Computed values

two-atom system of uncharged Mn and Tc in free space, ΔE = E_pair − ΣE_atom, lowest electronic state identified by scalar-relativistic Hartree-Fock (remark: not checked against measurements) -> interaction energy (2 Å apart) 3.759 eV